formula & space group & case & method & remark & ionisation energy of the Cu acceptor (EA − E_VBM) [eV] & trap depth of the deepest defect level, relative to the nearest band edge [eV] \\
\hline
tetragonal Zn4As2Se & I-42d, #122 & Cu(Zn) & r²SCAN+rVV10, against HSE06's band edges & - & 0.88 & 0.88 \\
orthorhombic MgBeTe2 & Pna21, #33 & Cu(Be) & r²SCAN, against HSE06's band edges & - & 1.00 & 1.00 \\
trigonal PtGe2Te2I2Cl2 & P-3m1, #164 & Cu(Ge) & a hydrogen-like model (on r²SCAN+rVV10's band mass) & a hydrogen-like estimate & 0.01 & 0.01 \\
trigonal GeMo2Te4Cl2 & P-3m1, #164 & Cu(Ge) & a hydrogen-like model (on r²SCAN+rVV10's band mass) & a hydrogen-like estimate & 0.09 & 0.09 \\